Calculated properties

SevenNet-0 (machine-learned potential) predicts that tetragonal Zr3In2Al (P4/mmm) has a G_H of 19.80 GPa, an E_Hill of 55.60 GPa, an elastic stiffness constant C11 of 104.1 GPa, an elastic stiffness constant C12 of 85.80 GPa, an elastic stiffness constant C13 of 95.11 GPa and an elastic stiffness constant C33 of 119.7 GPa.
PBEsol predicts that MgSc2O (R3m) (remark: without LO-TO splitting) has a highest-frequency Γ mode without LO–TO splitting of 444 1/cm.
HSE06 predicts that Br_Cl^0 in trigonal Cs3ClBr2 (P-3m1) (24-atom supercell, referenced to the pure elements) (remark: doubtful: it includes the strain energy of another functional's geometry) has a ΔE_f of 0.3 eV.
LDA predicts that Nb_Hf (site 2 of 4) in trigonal ordered HfS1.25Se0.75 (P3m1) (site fraction 1/12) (remark: doubtful: it includes the strain energy of another functional's geometry) has a substitution energy E_sub of 2.0 eV.
r2SCAN+D3(BJ)-ATM gives v_Ra^0 in rhombohedral RaB2SnO6 (R-3) (40-atom supercell, referenced to the pure elements) (remark: doubtful: the cell's symmetry or starting geometry may have kept it from a lower structure) a ΔE_f of 11.5 eV.
EAM (force field) predicts that orthorhombic W5Ag (Cmmm) has a bulk modulus B of 255 GPa.
Measurements on undoped PbO2 (β, P42/mnm) find an optical gap of 1.7 eV. TASK predicts that Sc_Pb in scrutinyite (lead(IV) oxide) (site fraction 1/8) has a calculated widest gap in the density of states around E_F of 0.556 eV and a calculated energy gap between occupied and unoccupied states of 0.556 eV.
r2SCAN gives the (0001) rhombohedral Au6CuSn12 surface (R-3) (7.6 Å thick layer) a D(E) averaged from about 0.2 eV below to about 0.2 eV above E_F of 0.407 states/eV per atom.
r2SCAN+rVV10 gives I_Br^0 in tetragonal ordered YOBr0.5I0.5 (P4mm) (48-atom supercell, referenced to the pure elements) a ΔE_f of 0.6 eV.
PBEsol gives Na4MgSiGeSe6 (P1) a formation energy of -0.9 eV per atom.
HSE06 predicts that the (10-10) trigonal In2GaAs2Sb surface (P-3m1) (6.8 Å thick layer) (remark: doubtful: it includes the strain energy of another functional's geometry) has a specific surface energy of 0.4 J/m^2.
r2SCAN gives Co_Fe in tetragonal KLaFe2O6 (P4/mmm) (site fraction 1/8) a lattice parameter a of 3.831 Å, a unit-cell parameter c of 7.647 Å, an average bond length at the dopant site (6 nearest neighbors) of 1.939 Å and a relative change in volume per atom of -0.747 %.
r2SCAN predicts that Ag substituting for Ni (next to 4 Co and 8 Ni) in CoNi6Cu (P4/mmm) (1 in 24) has a lattice parameter a of 3.524 Å, a unit-cell parameter c of 6.998 Å, an average bond length at the dopant site (12 nearest neighbors) of 2.544 Å and a relative change in volume per atom of 2.111 %.
LAK gives La3CdO4 (Pm-3m) a D(E) averaged from about 0.4 eV below to about 0.4 eV above E_F of 0.376 states/eV per atom.
LDA predicts that a (10-10)-oriented surface of rhombohedral LISe (LiInSe2) (R-3m) (6.7 Å thick layer) has a CBM depth below vacuum of 4.8 eV.
N12 gives the (311) surface of PtIn2 (Fm-3m) (9.6 Å film) (remark: doubtful: it includes the strain energy of another functional's geometry) a specific surface energy of 1.1 J/m^2.
LDA gives hexagonal ScNb2B6 (P6/mmm) a D(E) averaged from about 0.2 eV below to about 0.2 eV above E_F of 0.221 states/eV per atom.
vdW-DF-cx predicts that the (100) tetragonal LaPdGeP surface (P4/nmm) (8.3 Å thick layer) has a D(E) averaged from about 0.2 eV below to about 0.2 eV above E_F of 0.471 states/eV per atom.
r2SCAN+rVV10+SOC gives Pb_Pt (8-fold site) in monoclinic Pt2Te (C2/m) (site fraction 1/24) a D(E) averaged from about 0.4 eV below to about 0.4 eV above E_F of 0.446 states/eV per atom.
HSE06 predicts that a neutral Cu-on-S antisite in KCuS (P63/mmc) (24-atom cell) (remark: doubtful) has a total magnetic moment per cell of 0.500 μB and a largest local magnetic moment (spin contribution) of 0.044 μB.
PET-MAD-S 1.6 (machine-learned potential) predicts that triclinic SnSi4CGe4 (P1) has a formation energy of 0.1 eV per atom.
r2SCAN+SOC gives the (110) tetragonal Ta4NbW surface (P4/mmm) (4.6 Å thick layer) (remark: doubtful) a D(E) averaged from about 0.2 eV below to about 0.2 eV above E_F of 1.245 states/eV per atom.
PBEsol gives the (110) tetragonal VNi surface (P4/mmm) (10.6 Å thick layer) a D(E) averaged from about 0.2 eV below to about 0.2 eV above E_F of 1.176 states/eV per atom.
r2SCAN predicts that a neutral Ga-on-As antisite (site 1 of 3) in Ga3As2Sb (P-4m2) (24-atom cell) has a calculated widest gap in the density of states around E_F of 0.291 eV and a calculated energy gap between occupied and unoccupied states of 0.000 eV.
SevenNet-0 (machine-learned potential) predicts that tetragonal SrNi2Ga2 (I4/mmm) has a G_H of 11.78 GPa, an E_Hill of 32.91 GPa, an elastic stiffness constant C11 of 86.19 GPa, an elastic stiffness constant C12 of 31.60 GPa, an elastic stiffness constant C13 of 43.59 GPa and an elastic stiffness constant C33 of 68.25 GPa.
HSE12s gives tetragonal TaV5Ni2 (P-4m2) (remark: doubtful: it includes the strain energy of another functional's geometry) an energy of mixing ΔE_mix (reference states: Ta3Ni and V3Ni, both in space group Pm-3n) of 25.87 meV atom⁻¹.
PBEsol+DMFT predicts that Ba2CuO3 (C2/m) has a calculated energy band gap of 0.0 eV.
MACE-MPA-0+D3(BJ) (machine-learned potential) gives an ultrathin sheet of monoclinic Sb2OSSe (C2/m) (1L) a formation energy of -0.6 eV per atom.
PBEsol+DMFT gives a neutral Cu interstitial in NaAgV2O4F4 (P2/c) (48-atom cell) a maximum PM-phase persistent d-shell moment of 0.688 μB and a largest instantaneous d-shell magnetic moment of 1.550 μB.
HSE06 gives monoclinic Ta3WC4 (C2/m) a D(E) averaged from about 0.4 eV below to about 0.4 eV above E_F of 0.287 states/eV per atom.
SOGGA predicts that La_Hf (12-fold site) in tetragonal Hf5Te4 (I4/m) (site fraction 1/15) has a D(E) averaged from about 0.4 eV below to about 0.4 eV above E_F of 0.567 states/eV per atom.
r2SCAN predicts that Ga substituting for As in Y4SbAsSe2 (P2/m) (1 in 4) has a lattice parameter a of 7.212 Å, a b-axis lattice constant of 4.179 Å, a unit-cell parameter c of 7.269 Å, an average bond length at the dopant site (6 nearest neighbors) of 2.870 Å and a relative change in volume per atom of 0.608 %.